Computed values

compound & system & method & remark & result \\
\hline
otherwise H-covered Ge(110) & band of the bend of GeH bonded to three Ge (4 modes per cell) at the reacting site after the step SiH3CH3(g) → SiH2CH3* + H* (at two bonded surface atoms (bare Ge and bare Ge)), 1.4 nm² cell & rev-vdW-DF2 & not checked against measurements; the product may have lower forms & infrared intensity (per cell, field normal to the surface) 3.4 km/mol \\
amorphous InGaZnO$_4$ quenched at 3 K/ps & O atom (bonded to 3 In; 2.94 Å from the defect) at an O vacancy (charge 0; the missing O was bonded to 3 In and 1 Zn; nearest metals Zn at 1.7 Å, In at 1.8 Å, In at 2.6 Å, In at 3.1 Å and In at 3.3 Å) & r2SCAN & such values missed their lab check; a learned potential made the glass & quadrupole coupling C_Q of ¹⁷O 3.72 MHz; field-gradient asymmetry η 0.33 \\